Q: What does rev-vdW-DF2 give for *SiH₂N(C(CH₃)(NCH₃))(CH₃) → *Me-amd + *SiH₂ on CoSi(100) (Co/Si-term.) (Me-amd: N,N'-dimethylacetamidinate) (remark: this method missed its lab check)?
A: The transition-state energy relative to the adsorbed reactant is 0.14 eV.